Calculated properties

Formula  Space group  Theory  Density of states within about 0.4 eV of the Fermi energy [states/eV per atom]
Pt9Zn2In  P4/mmm  optPBE-vdW  0.772